crystal & space group & case & functional & remark & electronic density of states near the Fermi level (within about 0.2 eV) [states/eV per atom] & mean Fermi velocity ⟨v$_{F}$⟩ [10⁵ m/s] & E(ε) − E(0) [meV per atom] \\
\hline
tetragonal TlGaBi$_{2}$ & No. 123 & under biaxial strain of +2% in the (001) plane & DFT-PBEsol & doubtful & 0.434 & 6.118 & 3.333 \\